H/Si(001)-(2×1), H-covered everywhere but the reaction site, reaction AsH3(g) → AsH2* + H* (dissociative adsorption) at the two atoms of one dimer (bare Si and bare Si), surface cell area 2.36 nm² / HSE06-D3(BJ)//r2SCAN+rVV10 (remark: not checked against measurements) / precursor-state adsorption energy before reaction (negative = bound): -1.00 eV / E_rxn (product vs. separated reactants): -2.72 eV